Calculated properties

In the lab, MgTe (F-43m) shows a = 6.42 Å (zincblende). In the lab, MgTe (wurtzite, P63mc) shows a density of 3.86 g/cm³ (calculated density). With r²SCAN, we obtain for zinc-blende magnesium telluride a density of 3.742 g/cm³, a mean distance to the nearest neighbour of 2.797 Å, a lattice constant a of 6.460 Å and a shortest distance from Mg to another atom of 2.797 Å.

With r²SCAN, we obtain for tetragonal Na2Mg2SbAs in P4/nmm ((2+2) SL) a mean electron effective mass of 0.18 m_e.

With PBEsol, we obtain for orthorhombic intermetallic NbPt2 in Immm (+0.8% (001) biaxial strain) a lowest optical phonon at the zone centre (negative if imaginary) of 103.4 cm⁻¹.

Calculations on AgIr2CuAl4 in P4mm with MS-PBEl yield a theoretical band gap of 0.00 eV.